ScZnIn<sub>2</sub> [Cmcm], neutral hydrogen interstitial, 32-atom cell | HISS | DOS within ~0.4 eV of E<sub>F</sub> 0.312 states/eV per atom
CoIrSi<sub>4</sub> [P4/mmm], gold atom occupying an iridium lattice site, 1 in 4 | DFT (r2SCAN) | DOS within ~0.4 eV of E<sub>F</sub> 0.262 states/eV per atom
Ba2PtSi [Amm2], Zn substituting for Si, 1 in 8 | hybrid DFT (HSE06) | energy of substitution 1.02 eV
In3Ga5Se4S4 [P1], neutral O interstitial, 32-atom cell, from the pure elements | HSE06+D3(BJ) (remark: doubtful: it includes the strain energy of another functional's geometry) | E<sub>form</sub> -1.57 eV